Calculated properties

Within HSE06 on r2SCAN geometries, an O atom (bonded to 3 In; 3.42 Å from the defect) at an O vacancy holding one H (charge +1; as H on metal; the missing O was bonded to 3 In; nearest metals In at 2.2 Å, In at 2.5 Å, In at 2.6 Å, In at 2.8 Å and Ga at 3.0 Å) in amorphous In-Ga oxide (In:Ga = 3:1) (remark: such values missed their lab check; a learned potential made the glass) is found to have a ¹⁷O quadrupole coupling constant (C_Q) of 4.97 MHz. An O atom (bonded to 3 Zn; 3.20 Å from the defect) at an O vacancy holding one H (charge -1; as H on metal; the missing O was bonded to 1 Ga and 3 Zn; nearest metals Zn at 1.7 Å, Ga at 1.9 Å, Zn at 1.9 Å, Zn at 2.0 Å and Zn at 3.5 Å) in non-crystalline Ga-Zn oxide of metal composition Ga:Zn = 1:2 was studied in r²SCAN (remark: such values missed their lab check; a learned potential made the glass; it may ionize in a larger cell; metals trap two of the electrons, and in HSE06 such forms are almost never as stable as charge +1), where its ¹⁷O quadrupole coupling constant (C_Q) equals 4.39 MHz and its electric-field-gradient (EFG) asymmetry η equals 0.13. An O atom (bonded to 1 In, 1 Ga and 2 Zn; 3.53 Å from the defect) at an O vacancy (charge +2; the missing O was bonded to 2 Ga and 1 Zn; nearest metals Ga at 1.4 Å, Zn at 2.2 Å, Ga at 2.5 Å, Zn at 2.7 Å and Zn at 2.8 Å) in amorphous multicomponent oxide with In, Ga and Zn cations in a mole ratio of 2:1:3 was studied in HSE06 on r2SCAN geometries (remark: such values missed their lab check; a learned potential made the glass; includes a lasting rearrangement of the glass), where its ¹⁷O quadrupole coupling constant (C_Q) equals 4.60 MHz. An O atom (neighbours In at 2.03 Å (which has 4 O), Zn at 2.05 Å (5 O), In at 2.09 Å (4 O); 2.8 Å from the defect) at an O vacancy holding one H (charge +1; as H on metal; the missing O was bonded to 4 In; nearest metals In at 2.1 Å, In at 2.3 Å, In at 2.5 Å, In at 2.6 Å and Ga at 3.3 Å) in amorphous multicomponent oxide with In, Ga and Zn cations in a mole ratio of 4:1:1 was studied in LAK on r2SCAN geometries (remark: such values missed their lab check; a learned potential made the glass), where its ¹⁷O quadrupole coupling constant (C_Q) equals 5.55 MHz and its electric-field-gradient (EFG) asymmetry η equals 0.46. An O atom (bonded to 1 In and 3 Zn; 3.62 Å from the defect) at interstitial H (charge -1; as a hydroxyl; nearest metals Zn at 2.5 Å, Zn at 2.6 Å, Ga at 2.7 Å, In at 2.7 Å and In at 2.8 Å) in amorphous In-Ga-Zn oxide (In:Ga:Zn = 5:1:6) was studied in LAK on r2SCAN geometries (remark: such values missed their lab check; a learned potential made the glass; it may ionize in a larger cell; metals trap two of the electrons, and in HSE06 such forms are almost never as stable as charge +1; includes a lasting rearrangement of the glass), where its ¹⁷O quadrupole coupling constant (C_Q) equals -2.43 MHz. Within LAK on r2SCAN geometries, an O atom (bonded to 3 In and 1 Ga; 2.56 Å from the defect) at an O vacancy (charge +2; the missing O was bonded to 3 In and 1 Ga; nearest metals In at 2.2 Å, In at 2.3 Å, Ga at 2.4 Å, In at 2.5 Å and In at 3.3 Å) in amorphous In-Ga-Zn oxide (In:Ga:Zn = 2:1:1) (remark: such values missed their lab check; a learned potential made the glass) is found to have a ¹⁷O quadrupole coupling constant (C_Q) of 3.14 MHz. Within LAK on r2SCAN geometries, an O atom (bonded to 1 In, 1 Ga and 2 Zn; 3.71 Å from the defect) at an O vacancy (charge 0; the missing O was bonded to 3 In and 1 Zn; nearest metals Zn at 1.7 Å, In at 2.0 Å, In at 2.2 Å, In at 2.8 Å and Zn at 3.0 Å) in amorphous multicomponent oxide with In, Ga and Zn cations in a mole ratio of 5:1:3 (remark: such values missed their lab check; a learned potential made the glass; it may ionize in a larger cell) is found to have a ¹⁷O quadrupole coupling constant (C_Q) of 2.15 MHz. An O atom (bonded to 1 In and 3 Zn at 2.02 to 2.17 Å) in non-crystalline In-Zn oxide of metal composition In:Zn = 1:3 (defect-free, quenched sample 6) was studied in r2SCAN with semicore states (remark: such values missed their lab check; a learned potential made the glass), where its ¹⁷O quadrupole coupling constant (C_Q) equals 3.23 MHz. Within HSE06 on r2SCAN geometries, an O atom (bonded to 2 In and 1 Ga; 2.75 Å from the defect) at an O vacancy holding one H (charge +1; as H on metal; the missing O was bonded to 1 In and 2 Ga; nearest metals Ga at 1.9 Å, In at 2.3 Å, Ga at 2.5 Å, Ga at 2.8 Å and Ga at 3.5 Å) in non-crystalline In-Ga oxide of metal composition In:Ga = 1:2 (remark: such values missed their lab check; a learned potential made the glass; the sign means little, as η is near 1) is found to have a ¹⁷O quadrupole coupling constant (C_Q) of 4.59 MHz. Within HSE06 on r2SCAN geometries, an O atom (bonded to 2 In and 2 Zn; 2.99 Å from the defect) at interstitial H (charge -1; as H on metal; nearest metals In at 1.8 Å, Zn at 2.7 Å, In at 2.8 Å, Zn at 2.9 Å and Zn at 2.9 Å) in non-crystalline In-Zn oxide of metal composition In:Zn = 1:5 (remark: such values missed their lab check; a learned potential made the glass; usually not the lowest form at this charge; includes a lasting rearrangement of the glass) is found to have a ¹⁷O quadrupole coupling constant (C_Q) of 2.52 MHz. Within r2SCAN with semicore states, an O atom (bonded to 2 In and 2 Zn at 1.90 to 2.39 Å) in amorphous multicomponent oxide with In, Ga and Zn cations in a mole ratio of 1:1:2 (defect-free, quenched sample 8) (remark: such values missed their lab check; a learned potential made the glass) is found to have a ¹⁷O quadrupole coupling constant (C_Q) of 2.15 MHz. Within r²SCAN, an O atom (bonded to 1 Ga and 3 Zn; 3.48 Å from the defect) at interstitial H (charge +1; as a hydroxyl; nearest metals Zn at 2.3 Å, Zn at 2.3 Å, Ga at 2.4 Å, Zn at 2.5 Å and Ga at 3.0 Å) in non-crystalline Ga-Zn oxide of metal composition Ga:Zn = 1:1 (remark: such values missed their lab check; a learned potential made the glass) is found to have a ¹⁷O quadrupole coupling constant (C_Q) of 2.91 MHz and an electric-field-gradient (EFG) asymmetry η of 0.16.